Simulation summary

Within RPBE on r2SCAN geometries, the W knock-on in tungsten diselenide (2H polytype, bonded to 6 Se, 150-atom cell at 0 K, at r2SCAN+rVV10's lattice, kicked along [-1 0.5 0.5 0.29], 24° from pointing at a bonded neighbour, on a line that passes 1.0 Å from the Se atom 2.3 Å ahead, one trajectory after a recoil of 35.7 eV) (remark: not checked against measurements) is found to have an excess potential energy ΔE_pot over the pristine lattice at the trajectory's highest-energy snapshot of 26.18 eV.
Within r2SCAN molecular dynamics, the Ga knock-on in gallium(III) phosphide (F-43m) (bonded to 4 P, 144-atom cell at 0 K, kicked along [0.34 0.92 -1], 49° from pointing at a bonded neighbour, on a line that passes 1.0 Å from the Ga atom 3.7 Å ahead, one trajectory after a recoil of 11.9 eV) is found to have a ΔE_pot at 6.95 fs (relative to the pristine crystal) of 0.68 eV, a ΔE_pot at 8.97 fs (relative to the pristine crystal) of 1.04 eV, a ΔE_pot at 13.13 fs (relative to the pristine crystal) of 1.81 eV, a ΔE_pot at 17.47 fs (relative to the pristine crystal) of 2.42 eV, a ΔE_pot at 26.79 fs (relative to the pristine crystal) of 3.30 eV and a ΔE_pot at 39.83 fs (relative to the pristine crystal) of 5.34 eV.
Within HSE06 on r2SCAN geometries, the W knock-on in tungsten disulphide (2H polytype, bonded to 6 S, 150-atom cell at 0 K, at r2SCAN+rVV10's lattice, kicked along [-0.32 1 -0.68 -0.47], 16° from pointing at a bonded neighbour, on a line that passes 0.7 Å from the S atom 2.3 Å ahead, one trajectory after a recoil of 18.8 eV) (remark: not checked against measurements) is found to have an excess potential energy ΔE_pot over the pristine lattice at the trajectory's highest-energy snapshot of 16.43 eV.